| formula | space group | system | functional | remark | result |
|---|---|---|---|---|---|
| β-Ga<sub>2</sub>O<sub>3</sub> | C2/m, #12 | O-site S, at the O site with 3 Ga neighbors (average distance 1.91 Å), spin moment 1 μB in the +1 charge state and 0 μB in the 0 charge state | DD-r2SCAN | one charge is never the lowest (negative U); such barriers missed their lab check, and real ones can be far lower | classical capture barrier from the configuration-coordinate curves (electron capture at charge +1) 1.66 eV; Marcus capture barrier (electron capture at charge +1) 1.81 eV |
| V_O near the interface of orthorhombic HfO<sub>2</sub> with its (100) face on amorphous SiO<sub>2</sub> | - | 4.5 Å deep on the o-HfO<sub>2</sub> side of interface 1, site bound to 3 Hf | HSE06 | one site in one model; this method missed its lab check; includes rebonding | mass-weighted displacement ΔQ between the charge states (0/-2) 10.3 amu^½ Å |
| monoclinic HfO<sub>2</sub> | - | Ca-Nb pair (Ca<sub>Hf</sub>–Nb<sub>Hf</sub>), charge -2, spin 1/2, about C1 symmetry, nucleus: O with 3 Hf at 2.08 to 2.28 Å and 1 Nb at 2.27 Å, 2.27 Å from the atom with the most spin | r2SCAN on HSE06 geometries | in a test radical the isotropic part was over 25% off the all-electron value | isotropic ¹⁷O hyperfine coupling a -3.23 MHz; axial ¹⁷O hyperfine coupling b (A∥ = a + 2b) -3.15 MHz |
| AlN(10-10) surface, no adsorbates or surface termination groups | - | reaction SiH3(NiPr2) → SiH3* + NiPr2* (dissociative adsorption), periodic surface cell, 0.93 nm² | ωB97M-V//r2SCAN+rVV10 | not checked against measurements | adsorption energy before reaction (negative if bound) -1.79 eV; reaction energy (from the separated reactants to the product) -2.34 eV; reaction energy (from the separated reactants to the product, at the best site found) -3.22 eV |
| cubic Rh | Fm-3m, #225 | kink in the [1-10]-oriented step on the (110) surface, unreconstructed kinked (10 11 -2) surface with 9.9 Å terraces and a kink every 10.7 Å, mean over Rh sites with CN = 9 (r<sub>cut</sub> = 3.20 Å) | PBEsol | - | outward displacement from the bulk site (normal to the vicinal surface) -0.05 Å; mean change in its bond lengths from the bulk -1.2 %; centre of its occupied d states (relative to the Fermi level) -2.67 eV |
| reaction Cu(acac)2* → Cu(CH3C(O)CHC(CH2)O)(acac)* + H* on Al/Cu-terminated θ-CuAl2(101) | - | acac: acetylacetonate | harmonic transition-state theory on RPBE//rev-vdW-DF2 | it probably has a faster way to split | log10 of the forward rate constant in s⁻¹ (200 °C) 2.4; log10 of the forward rate constant in s⁻¹ (300 °C) 4.1; log10 of the forward rate constant in s⁻¹ (400 °C) 5.2; log10 of the backward rate constant in s⁻¹ (300 °C, per site at unit coverages) 9.0; log10 of the reaction probability per collision from the gas (300 °C) 0.0 |
| [1-10]-tilt symmetric (338) grain boundary in WSi<sub>2</sub> (C11b structure) | - | - | LAK + Landauer transport | the same calculation in r2SCAN missed its lab check on pure metals' clean boundaries; a lower structure may exist; sensitive to the cell, as the crystal has few channels | specific resistance 20.6 fΩ m²; mean electron reflection probability 74.9 %; Landauer conductance per area 0.03633 ×10¹⁵ S/m² |
| P diffusion along the Σ9 (221)[1-10] STGB in fcc Ir | - | - | RPBE | the same calculation in r2SCAN missed its lab check | energy of the substitutional P above the most stable state of P there 0.56 eV; energy of the pair of substitutional P and a vacancy on Ir sites above the most stable state of P there 1.36 eV; energy of the P interstitial or interstitialcy above the most stable state of P there 0.00 eV |
| bare, unpassivated (0001) surface of the α polymorph of Al<sub>2</sub>O<sub>3</sub> | - | Cl atom (bonded to Al of the surface) of intact adsorbed SiH3Cl, adsorbate coverage of 0.73 per nm² | r2SCAN ΔSCF on r2SCAN+rVV10 geometries | not checked against measurements; partly dissociated, with a bond stretched by over 18%; at best metastable, as a reacted form is lower; a bond of the surface opens | core-level Cl 2p3/2 binding-energy shift (relative to Cl bonded to Si in gaseous SiH3Cl) -1.83 eV; initial-state part of the Cl 2p3/2 shift (relative to Cl bonded to Si in gaseous SiH3Cl) -0.47 eV; final-state (screening) part of the Cl 2p3/2 shift (relative to Cl bonded to Si in gaseous SiH3Cl) -1.36 eV |
| monoclinic YAl<sub>3</sub>N<sub>4</sub> | Cm, #8 | Y-site Gd, alloy with an ordered atomic arrangement | r2SCAN | this charge state isn't settled | distance from the Gd atom to its nearest neighbour, N (charge +1) 2.13 Å; displacement of the Gd atom from the lattice site (charge +1) 0.14 Å |
| wurtzite GaN | P63mc | Os on Ga's site, charge 0, spin 1/2, about Cs symmetry, nucleus: Ga with 4 N at 1.94 to 1.97 Å, 3.32 Å from the atom with the most spin, mean of 2 alike | HSE06 | the isotropic part lacks core polarization | isotropic ⁶⁹Ga hyperfine coupling a 30.8 MHz; axial ⁶⁹Ga hyperfine coupling b (A∥ = a + 2b) 1.63 MHz |
| wurtzite ZnO | P6<sub>3</sub>mc, #186 | Zn-site Mo, defect charge +3, spin moment 1 μ<sub>B</sub>, 1×10²⁰ defects per cm³, phonon-electron scattering not included | r2SCAN + T-matrix and Boltzmann transport | this method missed its lab check on dopants that give free carriers; the defect's scattering is probably a little low; leaves out scattering by the defect's spin or reorientation | mean phonon-defect scattering rate from the force-constant change alone (1.5 THz) 53 ns⁻¹; mean phonon-defect scattering rate from the force-constant change alone (2 THz) 140 ns⁻¹; mean phonon-defect scattering rate from the force-constant change alone (3 THz) 100 ns⁻¹; mean phonon-defect scattering rate from the force-constant change alone (4 THz) 100 ns⁻¹ |
| diamond cubic Si | - | Bi-C pair (Bi<sub>Si</sub>–C<sub>Si</sub>), charge 0, spin 1/2, about C3v symmetry, nucleus: Si with 4 Si at 2.35 to 2.36 Å, 9.35 Å from the atom with the most spin, mean of 3 alike | PBEsol on HSE06 geometries | - | net spin on the atom (in its Voronoi cell) 0.004 electrons |
| Sn adatom on a freestanding InSe monolayer | - | - | rev-vdW-DF2 | a further charge may be stable | most stable charge with Fermi level in mid gap 1 e |
| isolated slab with 6 metal-atom layers built from bulk P42/nmc ZrO<sub>2</sub> in the (101) orientation | - | indexed on a 3.6 × 3.6 × 5.2 Å cell, bare, doped with 1 N for O and 1 F for O per 45 Å² cell, dopants in the second cation layer | r2SCAN+rVV10 | not checked against measurements; the k-mesh can miss a band edge | ionisation energy (face near the dopants) 6.58 eV; ionisation energy (far face) 7.14 eV; electron affinity (face near the dopants) 2.60 eV; electron affinity (far face) 3.17 eV; calculated band gap (counting any surface states) 3.98 eV |
| polar orthorhombic (Pca21) HfO2 with La on 6.25% of the cation sites and compensating vacancies on 1.56% of the O sites | - | (111) film at -3% biaxial strain, one quasi-random Hf30La2O63 cell, uniform polarization reversal with the polar and spacer layers swapping roles | r2SCAN+rVV10 | this method missed its lab check; real films switch at far lower fields | intrinsic coercive field from the path's steepest slope (forward) 8.1 MV/cm; intrinsic coercive field from the path's steepest slope (backward) 7.5 MV/cm |
| In<sub>2</sub>O<sub>3</sub> with an amorphous structure | - | In atom (with a share of the trapped electrons; neighbours O at 2.07, 2.11, 2.26 and 2.28 Å; nearest metal In at 3.14 Å; 1.95 Å from the defect) at an O vacancy (charge 0; the missing O was bonded to 4 In; nearest metals In at 2.0 Å, In at 2.2 Å, In at 2.5 Å, In at 2.5 Å and In at 3.4 Å) | r2SCAN | such values missed their lab check, which had only other elements; a learned potential made the glass; it may ionize in a larger cell | quadrupole coupling C_Q of ¹¹⁵In -209 MHz; field-gradient asymmetry η 0.27 |
| rutile SnO<sub>2</sub> | P4<sub>2</sub>/mnm, #136 | Ga-Nb pair (Ga<sub>Sn</sub>–Nb<sub>Sn</sub>), charge +1, spin 1/2, about Cs symmetry, nucleus: Nb with 6 O at 1.86 to 2.09 Å, part of the defect, 4.81 Å from the atom with the most spin | r2SCAN on HSE06 geometries | transition-metal guests' couplings missed their lab check; in a test radical the isotropic part was over 25% off the all-electron value | isotropic ⁹³Nb hyperfine coupling a -0.75 MHz; axial ⁹³Nb hyperfine coupling b (A∥ = a + 2b) 0.13 MHz |
| the gas-phase dissociative electron attachment e⁻ + Sc(NH2)(OiPr)2 → Sc(NH2)(OiPr) + OiPr⁻ | - | - | PBE0-D3(BJ)//ωB97X-D3(BJ) | not checked against measurements | thermochemical threshold energy at 0 K 3.25 eV |
| indium gallium oxide (amorphous, 3 In per 1 Ga) | - | In atom (bonded to 5 O and 2 H; to 6 O without the defect; 1.86 Å from the defect) at an O vacancy holding two H (charge 0; as two H on metals; the missing O was bonded to 3 In and 1 Ga; nearest metals In at 2.1 Å, Ga at 2.2 Å, In at 2.3 Å, In at 2.4 Å and In at 3.3 Å) | HSE06 on r2SCAN geometries | such values missed their lab check, which had only other elements; a learned potential made the glass; the sign means little, as η is near 1 | quadrupole coupling C_Q of ¹¹⁵In 111 MHz |
| clean W(110) | - | F atom (in F4W; bonded to W, and to W of the surface; F-W 1.99 Å, F-surface W 2.12 Å) of the adsorbed product of the step WF5* → WF4* + F* (earlier: WF6 dissociates at its bond to F), adsorbate coverage of 0.88 per nm² | RPBE ΔSCF on r2SCAN+rVV10 geometries | not checked against measurements; the product may have lower forms | core-level F 1s binding-energy shift (relative to F bonded to W in gaseous WF6, after adding the adsorbate-free surface's work function) -3.29 eV |
| initially bare Si0.5Ge0.5(100), with buckled dimers (p(2×2)), after adsorbing 3.3 Cl per nm² | - | reaction 1/2 Cl2(g) → Cl(surface), 1.23 nm² cell | r2SCAN+rVV10 | this method missed its lab check on metals; one random arrangement of the alloy | mean reaction energy (from zero up to this coverage) -2.62 eV; mean reaction energy (from 1.6 per nm² up to this coverage) -2.67 eV |
| P21/c monoclinic phase of ZrO<sub>2</sub> with Pr dopants at 12.5% of cation sites and charge-neutralizing O vacancies at 3.12% of sites | - | 0 GPa, Zr<sub>28</sub>Pr<sub>4</sub>O<sub>62</sub> quasirandom supercell, single configuration | PBEsol | not checked against measurements | shortest edge of the pseudocubic cell 5.196 Å; middle edge of the pseudocubic cell 5.253 Å; longest edge of the pseudocubic cell 5.340 Å |
| gas-phase dissociation Te(NH2)(OtBu)⁺ → Te(NH2)⁺ + OtBu | - | - | ωB97M-V//ωB97X-D3(BJ) | not checked against measurements; a ground state's spin is unsure | dissociation energy at 0 K 2.91 eV |